Calculated properties

FeCo2Ni2 in C2/m / MACE-MPA-0 (machine-learned potential) / shear modulus (Hill average) 88.02 GPa / Young's modulus (Hill average) 228.3 GPa / Poisson's ratio (Hill average) 0.297 / longitudinal speed of sound in a polycrystal 5.924 km/s / transverse speed of sound in a polycrystal 3.183 km/s / elastic Debye temperature 473.9 K
CuPt-ordered Ga2AsSb in R3m, (11-20) surface, 8.3 Å film / GGA-PBE / ionization potential 4.59 eV
(0001)-oriented 1T-Li₂MnO₂ surface, 10.5-Å-thick slab / PBEsol+U (remark: doubtful: it includes the strain energy of another functional's geometry) / surface energy 0.59 J/m²
Al₈Sb₇As in Fmm2 / PET-OMAD-S (machine-learned potential) / shear modulus (Hill average) 29.68 GPa / Young's modulus (Hill average) 75.04 GPa / highest zone-centre vibration of the computed cell 339.7 cm⁻¹ / Poisson's ratio (Hill average) 0.264 / Vickers hardness (empirical estimate) 4.481 GPa / longitudinal speed of sound in a polycrystal 4.698 km/s
(110)-oriented MoFePt₂ surface in P4/mmm, 7.7-Å-thick slab / MACE-MPA-0 (machine-learned potential) / surface energy 2.21 J/m²
NaCl-type ScP / r²SCAN / lattice constant a 5.326 Å [lab value: a = 5.313 Å (NaCl type, powder)]
rock-salt HfC in Fm-3m, V substituting for Hf, 1 in 16 / TPSS / density of states within about 0.4 eV of the Fermi level 0.184 states/eV per atom
Sb4As3Br3 in P-1, neutral Sb vacancy (site 2 of 2), 40-atom cell, from the pure elements / MACE-MPA-0 (machine-learned potential) (remark: doubtful: it includes the strain energy of another functional's geometry) / defect formation energy 0.29 eV
(112̄0)-oriented ZnSiN₂ surface in P3m1, 7.7-Å-thick slab / GGA-PBE / surface energy 0.97 J/m²
α-Si3N4 in P31c, neutral H interstitial, 28-atom cell, Si-rich / MACE-MPA-0+D3(BJ) (machine-learned potential) / defect formation energy 0.46 eV
CsRbScInF6 in F-43m / SevenNet-0 (machine-learned potential) (remark: doubtful: the cell and its end members may not have kept one structure) / energy of mixing from Cs2ScInF6 and Rb2ScInF6 in the Fm-3m structure 0.285 meV/atom
Mn2PAs in Pmc21, (010) surface, 11.8 Å film / GGA-PBEsol / net moment 0.90 μB per atom
Li2GaInO4 in C2221 / PBE+D3(BJ) (remark: doubtful: it includes the strain energy of another functional's geometry) / energy of formation -1.86 eV per atom
AlGa₇P₂As₆ in Cm / GGA-PBE / calculated band gap 0.90 eV
HfVMo₂ in P2/m, Ta dopant on a vanadium site, with 12.5% tantalum / rev-vdW-DF2 / density of states within about 0.4 eV of the Fermi level 1.018 states/eV per atom
PdNi6AgIn4 in Pmm2 / GGA-PBEsol (remark: doubtful: it includes the strain energy of another functional's geometry) / energy of formation -0.01 eV per atom